DFT results

compound; system; theory; remark; result
O vacancy near the interface in HfO2/SiO2/Si(110); 0.5 Å into the amorphous SiO2 from interface 1, the upper (110) face of Si against SiO2, total charge 0, reaction: Si-Si + H2O → Si-OH + H-Si; r2SCAN + harmonic transition-state theory; "one path at one site in one model; more than one step, with one saddle converged; only H's modes are counted; no tunnelling; not checked against measurements"; "kH/kD for the forward reaction at 125 °C 5.4; kH/kD for the forward reaction at 400 °C 2.8; kr,H/kr,D at 125 °C 2.3; kr,H/kr,D at 400 °C 1.8"
a Si dangling bond (backed by three O) near the interface of SiO2 on Si(001) (model 4); 3.8 Å into the amorphous SiO2 from interface 1, total charge +1, reaction: Si-H + H on an anion → bare Si + H2; r2SCAN + harmonic transition-state theory; "one path at one site in one model; the bonds that change differ from those named; the reactants have a lower arrangement; only H's modes are counted; no tunnelling; the same calculation in HSE06 missed its lab check"; "kH/kD for the forward reaction at 125 °C 3.3; kH/kD for the forward reaction at 400 °C 2.2"
C dangling bond with three Si back bonds near the interface of SiO2 on 4H-SiC{0001} polar faces; 0.8 Å into the 4H-SiC from interface 2, the C face, (000-1), of 4H-SiC against SiO2, total charge -1, reaction: C-H → bare C + H in a nearby bond; r2SCAN + harmonic transition-state theory; "one path at one site in one model; the bonds that change differ from those named; only H's modes are counted; no tunnelling; the same calculation in HSE06 missed its lab check"; "kH/kD for the forward reaction at 125 °C 3.5; kH/kD for the forward reaction at 400 °C 2.2; kr,H/kr,D at 125 °C 3.9; kr,H/kr,D at 400 °C 2.3"
O vacancy close to the GaN(0001)/Al2SiO5 interface; 0.8 Å into the amorphous Al2SiO5 from interface 1, the Ga face, (0001), of GaN against Al2SiO5, total charge 0, reaction: the O vacancy + H2 → 2 H on its cations; r2SCAN + harmonic transition-state theory; "one path at one site in one model; the reactants have a lower arrangement; only H's modes are counted, with one too many at the saddle; no tunnelling; not checked against measurements"; "kH/kD for the forward reaction at 125 °C 2.2; kH/kD for the forward reaction at 400 °C 1.7"
O vacancy in the interfacial region of orthorhombic HfO2(100) on amorphous SiO2; 0.3 Å into the orthorhombic HfO2 from interface 1, total charge 0, reaction: the O vacancy + H2 → 2 H on its cations; r2SCAN + harmonic transition-state theory; "one path at one site in one model; the bonds that change differ from those named; only H's modes are counted; no tunnelling; not checked against measurements"; "kH/kD for the forward reaction at 125 °C 2.0; kH/kD for the forward reaction at 400 °C 2.0; kr,H/kr,D at 125 °C 2.6; kr,H/kr,D at 400 °C 1.9"
Ge dangling bond back-bonded to three Ge atoms near the GeO2/Ge(001) interface; 1.5 Å into the Ge from interface 2, total charge -1, reaction: Ge-H + H in a bond of the channel → bare Ge + H2; r2SCAN + harmonic transition-state theory; "one path at one site in one model; the bonds that change differ from those named; may include a change elsewhere in the stack; an end point may not be fully relaxed; only H's modes are counted; no tunnelling; not checked against measurements"; "kH/kD for the forward reaction at 125 °C 3.0; kH/kD for the forward reaction at 400 °C 2.0"